Within G0W0 from r²SCAN (with r²SCAN's spin-orbit coupling added), tetragonal LuTeF7 [P4212] is found to have a calculated smallest direct gap from G0W0 with spin-orbit coupling of 8.66 eV and a calculated ΔE_g (direct minus fundamental, SOC-corrected G0W0) of 0.17 eV.